harmonic transition-state theory on rev-vdW-DF2 predicts that SiClN(CH3)2(ads) → SiN(CH3)2(ads) + Cl(ads) on Si-terminated NbSi2(10-12) (remark: this method missed its lab check on barriers) has a log10 of the forward rate constant in s⁻¹ (200 °C) of 6.2, a log10 of the forward rate constant in s⁻¹ (300 °C) of 7.5, a log10 of the forward rate constant in s⁻¹ (400 °C) of 8.4 and a log10 of the backward rate constant in s⁻¹ (300 °C, per site at unit coverages) of 3.2.
harmonic transition-state theory on rev-vdW-DF2 gives the loss of one N atom from adsorbed CH3C(CH2)(CH3)N to the Mo(110) surface, leaving CH3C(CH2)CH3* and N* (remark: this method missed its lab check on barriers) a log10 of the forward rate constant in s⁻¹ (200 °C) of 6.8, a log10 of the forward rate constant in s⁻¹ (300 °C) of 8.0, a log10 of the forward rate constant in s⁻¹ (400 °C) of 8.8 and a log10 of the backward rate constant in s⁻¹ (300 °C, per site at unit coverages) of 3.5.
harmonic transition-state theory on optB88-vdW//rev-vdW-DF2 gives the reaction Mo(CH3C(CH2)(CH3)N)* → Mo* + CH3C(CH2)(CH3)N* on Si-terminated hexagonal MoSi2(10-11) (remark: the same calculation in rev-vdW-DF2 missed its lab check on barriers; the saddle has no imaginary mode on a rigid slab; the surface itself rearranges; the barrier may be too low, as DFT didn't follow the whole path; a much lower path may exist) a log10 of the forward rate constant in s⁻¹ (200 °C) of -3.5, a log10 of the forward rate constant in s⁻¹ (300 °C) of -0.8, a log10 of the forward rate constant in s⁻¹ (400 °C) of 1.1 and a log10 of the backward rate constant in s⁻¹ (300 °C, per site at unit coverages) of 5.5.
harmonic transition-state theory on optB88-vdW//rev-vdW-DF2 gives the loss of one H atom from adsorbed C2H4 to the Ru(0001) surface, leaving CH2CH* and H*, at a CH precoverage of 9.8 per nm² (lateral cell area: 1.02 nm²) (remark: the same calculation in rev-vdW-DF2 missed its lab check on clean surfaces' barriers) a log10 of the forward rate constant in s⁻¹ (200 °C) of 7.9, a log10 of the forward rate constant in s⁻¹ (300 °C) of 8.8, a log10 of the forward rate constant in s⁻¹ (400 °C) of 9.5 and a log10 of the backward rate constant in s⁻¹ (300 °C, per site at unit coverages) of 5.8.
harmonic transition-state theory on optB88-vdW//rev-vdW-DF2 gives the reaction Cu(acac)* + H* → Cu* + Hacac* on Cu(111) (Hacac: acetylacetone (enol), acac: acetylacetonate) (remark: the same calculation in rev-vdW-DF2 missed its lab check on barriers; the saddle is only one stage's, and another may be higher; DFT didn't follow the whole path) a log10 of the forward rate constant in s⁻¹ (200 °C, per site at unit coverages) of 2.5, a log10 of the forward rate constant in s⁻¹ (300 °C, per site at unit coverages) of 4.5, a log10 of the forward rate constant in s⁻¹ (400 °C, per site at unit coverages) of 5.8 and a log10 of the backward rate constant in s⁻¹ (300 °C, per site at unit coverages) of 8.1.
harmonic transition-state theory on RPBE//rev-vdW-DF2 gives the surface reaction cyclo[CCCH2CH2CCHCH2CH2](ads) → cyclo[CCCH2CH2CHCCH2CH](ads) + H(ads) on Ir(211) a log10 of the forward rate constant in s⁻¹ (200 °C) of 5.1, a log10 of the forward rate constant in s⁻¹ (300 °C) of 6.5, a log10 of the forward rate constant in s⁻¹ (400 °C) of 7.5 and a log10 of the backward rate constant in s⁻¹ (300 °C, per site at unit coverages) of 4.0.
harmonic transition-state theory on RPBE//rev-vdW-DF2 gives the reaction CoCp(CO)2* + H* → Co(CO)2* + CpH* on Co(0001) (remark: only an estimate, as no saddle converged) a log10 of the forward rate constant in s⁻¹ (200 °C, per site at unit coverages) of -15.0, a log10 of the forward rate constant in s⁻¹ (300 °C, per site at unit coverages) of -10.0, a log10 of the forward rate constant in s⁻¹ (400 °C, per site at unit coverages) of -6.5 and a log10 of the backward rate constant in s⁻¹ (300 °C, per site at unit coverages) of -4.5.
harmonic transition-state theory on r2SCAN+rVV10//rev-vdW-DF2 predicts that the reaction Cu(C2H4)* → Cu* + C2H4* on Al-terminated θ-CuAl2(001) (remark: the same calculation in rev-vdW-DF2 missed its lab check on barriers) has a log10 of the forward rate constant in s⁻¹ (200 °C) of 10.4, a log10 of the forward rate constant in s⁻¹ (300 °C) of 10.6 and a log10 of the forward rate constant in s⁻¹ (400 °C) of 10.8.